Simulation summary

We ran hybrid DFT (HSE06) on TiSn9O20 [C2/m] and found that its birefringence Δn (λ = 193 nm, HSE06 bands) is 0.215 and its 193 nm refractive index calculated with the HSE06 hybrid functional is 2.09.
We ran hybrid DFT (HSE06) on CrHoO₄ [I4₁/amd, #141] and found that its birefringence Δn (λ = 193 nm, HSE06 bands) is 0.491 and its 193 nm refractive index calculated with the HSE06 hybrid functional is 2.47.
We ran hybrid DFT (HSE06) on MoK₃F₆ [Fm3̄m, #225] and found that its birefringence Δn (λ = 193 nm, HSE06 bands) is 0.000 and its 193 nm refractive index calculated with the HSE06 hybrid functional is 1.52.
We ran hybrid DFT (HSE06) on TiThBa₂O₆ [P4/mmm, #123] and found that its birefringence Δn (λ = 193 nm, HSE06 bands) is 0.070 and its 193 nm refractive index calculated with the HSE06 hybrid functional is 2.13.
When YMoF6 [R-3] is calculated with hybrid DFT (HSE06), the birefringence Δn (λ = 193 nm, HSE06 bands) is 0.004 and the 193 nm refractive index calculated with the HSE06 hybrid functional is 1.61.
We ran hybrid DFT (HSE06) on ScLiF₄ [I4₁/a, #88] and found that its birefringence Δn (λ = 193 nm, HSE06 bands) is 0.008 and its 193 nm refractive index calculated with the HSE06 hybrid functional is 1.62.
We ran hybrid DFT (HSE06) on rocksalt SrO and found that its birefringence Δn (λ = 193 nm, HSE06 bands) is 0.000 and its 193 nm refractive index calculated with the HSE06 hybrid functional is 2.16.